First-principles data

Compound  Theory  Remark  0 K thermochemical threshold energy [eV]
gas-phase electron-impact dissociative ionization AlCl2(NiPr2) + e⁻ → Cl⁺ + AlCl(NiPr2) + 2e⁻  PBE0-D3(BJ)//ωB97X-D3(BJ)  not checked against measurements  17.94
the gas-phase ion-pair formation e⁻ + Zn(NHtBu)2 → Zn(NHtBu)⁻ + NHtBu⁺ (rearranged) + e⁻  PBE0-D3(BJ)//ωB97X-D3(BJ)  not checked against measurements  7.00
gas-phase dissociative electron attachment e⁻ + ReO3Me → ReO3⁻ + CH3  PBE0-D3(BJ)//ωB97X-D3(BJ)  not checked against measurements  0.09
dissociative electron ionisation of an isolated PtBr2(CO)2 molecule into PtBr2(CO)⁺, neutral CO and 2 outgoing electrons  PBE0-D3(BJ)//ωB97X-D3(BJ)  not checked against measurements  11.10
H atom elimination from AlH2(NH2) upon gas-phase electron capture to leave the AlH(NH2)⁻ anion  CCSD(T)//ωB97X-D3(BJ)  not checked against measurements  2.66
the gas-phase ion-pair formation e⁻ + Sn(O)H → SnO⁺ + H⁻ + e⁻  CCSD(T)//ωB97X-D3(BJ)  not checked against measurements  9.66
gas-phase dissociative electron attachment e⁻ + HfCl2(NEtMe) → HfCl2 + NEtMe⁻  r2SCAN-D4//ωB97X-D3(BJ)  not checked against measurements  3.62
the gas-phase dissociative electron attachment e⁻ + CH2ClBr → CHClBr⁻ + H  CCSD(T)//ωB97X-D3(BJ)  not checked against measurements  2.53